Computed values

r2SCAN+rVV10 gives isopropoxodimethylaluminium adsorbed on a full inhibitor layer of acetic acid (bound by AcOH + OH* → C2H3O2* + H2O; 5.4 per nm²), less one molecule per cell, on amorphous Al2O3 with 7.2 OH per nm² (1.11 nm² cell) (remark: one patch of a glass that a learned potential made; the reference layer relaxed to a lower form; the slab has a lower form) a minimum Al(molecule)–O(inhibitor) distance of 1.90 Å, a vertical distance of the precursor's Al above the undisturbed layer's highest heavy atom of -0.6 Å and a Bader charge of the adsorbate of 0.03 e.
r2SCAN+rVV10 gives trimethylaluminium adsorbed on a full inhibitor layer of acetic acid (bound by AcOH + OH* → C2H3O2* + H2O; 3.4 per nm²) on a-SiO₂ slab with 4.1 surface OH per nm² (1.45 nm² cell) (remark: one patch of a glass that a learned potential made; the slab has a lower form) a minimum Al(molecule)–O(inhibitor) distance of 1.94 Å, a vertical distance of the precursor's Al above the undisturbed layer's highest heavy atom of 0.4 Å and a Bader charge of the adsorbate of 0.02 e.